Simulation summary

At the revPBE level, the (001) surface of Cu (Fm-3m) (14.3 Å film) (remark: doubtful: it includes the strain energy of another functional's geometry) shows an E_surf of 1.21 J/m². As measured, Cu (fcc, Fm-3m) has a mean surface energy of 1.75 J/m².
According to revPBE+D3(BJ), a (100)-oriented surface of tetragonal ordered Si₁.₅Ge₀.₅C (I4̄m2) (6.5-Å-thick slab) (remark: doubtful: it includes the strain energy of another functional's geometry) has an E_surf of 1.74 J/m².
At the MACE-MPA-0 (machine-learned potential) level, a (110)-oriented surface of tetragonal ordered Cd₀.₅Zn₀.₅O (P4/mmm) (6.8-Å-thick slab) shows an E_surf of 0.40 J/m².
According to DFT (PBEsol), the (11-20) surface of GaAl3As3Bi (R3m) (8.3 Å film) has an E_surf of 0.57 J/m².
According to DFT (PBE), a (112̄0)-oriented surface of rhombohedral Ga₄AlP₂As₃ (R3m) (3.9-Å-thick slab) (remark: doubtful: it includes the strain energy of another functional's geometry) has an E_surf of 0.52 J/m².
According to r2SCAN meta-GGA, a (010)-oriented surface of monoclinic NaCuO₂ (C2/m) (8.3-Å-thick slab) has an E_surf of 2.09 J/m².
At the DFT (PBEsol) level, a (110)-oriented surface of orthorhombic Fe₂PtNi (Pmmm) (8.5-Å-thick slab) shows an E_surf of 2.23 J/m².
According to PW91, a (112̄0)-oriented surface of trigonal SnGe₂SeTe₂ (P3m1) (4.2-Å-thick slab) (remark: doubtful: it includes the strain energy of another functional's geometry) has an E_surf of 0.18 J/m².
At the PET-MAD-S 1.6 (machine-learned potential) level, a (101̄0)-oriented surface of Laves phase Mg₂Cu₃Si (12.9-Å-thick slab) shows an E_surf of 1.39 J/m².
According to PET-MAD-S 1.6 (machine-learned potential), the (10-10) surface of wurtzite CdS (P63mc) (3.6 Å film) has an E_surf of 0.35 J/m².
According to DFT (PBE), the (110) surface of Mg2Si (Fm-3m) (11.2 Å film) (remark: doubtful: it includes the strain energy of another functional's geometry) has an E_surf of 0.82 J/m².
According to DFT (PBEsol), a (001)-oriented surface of scheelite-type AgO₄I (5.8-Å-thick slab) has an E_surf of 0.20 J/m².
At the DFT (PBEsol) level, a (112̄0)-oriented surface of w-BN (5.1-Å-thick slab) (remark: doubtful: it includes the strain energy of another functional's geometry) shows an E_surf of 2.44 J/m².
At the r2SCAN meta-GGA level, a (010)-oriented surface of orthorhombic Ga₂AlSb₃ (Imm2) (19.5-Å-thick slab) (remark: doubtful: it includes the strain energy of another functional's geometry) shows an E_surf of 0.55 J/m².
According to SCAN, the (110) surface of NbN (I41md) (7.1 Å film) (remark: doubtful: it includes the strain energy of another functional's geometry) has an E_surf of 2.91 J/m².
According to SevenNet-l3i5 (machine-learned potential), a (010)-oriented surface of monoclinic HfNb₂TiC₄ (C2/m) (4.7-Å-thick slab) has an E_surf of 3.12 J/m².
At the DFT (PBEsol) level, the (010) surface of InGa3As4 (Cm) (6.2 Å film) (remark: doubtful: it includes the strain energy of another functional's geometry) shows an E_surf of 0.61 J/m².
At the PBE+D3(BJ) level, a (001)-oriented surface of monoclinic BaSeS₃ (P2₁/m) (6.8-Å-thick slab) (remark: doubtful: it includes the strain energy of another functional's geometry) shows an E_surf of 0.38 J/m².
At the optB88-vdW level, the (001) surface of Ta3Ge4Si2 (C2) (20.0 Å film) (remark: doubtful: it includes the strain energy of another functional's geometry) shows an E_surf of 1.99 J/m².
According to PET-OMat-S (machine-learned potential), a (001)-oriented surface of orthorhombic Cu₃Zn₂ (Immm) (20.0-Å-thick slab) has an E_surf of 1.56 J/m².
At the optB86b-vdW level, a (112̄0)-oriented surface of trigonal CoNiAs₂ (P3̄m1) (5.4-Å-thick slab) (remark: doubtful: it includes the strain energy of another functional's geometry) shows an E_surf of 1.46 J/m².
At the r2SCAN+rVV10 level, a (112̄0)-oriented surface of rhombohedral TiCrC₂ (R3̄m) (5.9-Å-thick slab) (remark: doubtful: it includes the strain energy of another functional's geometry) shows an E_surf of 3.25 J/m².
At the DFT (PBE) level, a (101̄0)-oriented surface of trigonal TiMoN₂ (P3̄m1) (12.2-Å-thick slab) (remark: doubtful: it includes the strain energy of another functional's geometry) shows an E_surf of 1.97 J/m².
According to MACE-MPA-0 (machine-learned potential), a (100)-oriented surface of orthorhombic TaVN₂ (Imm2) (8.6-Å-thick slab) has an E_surf of 2.02 J/m².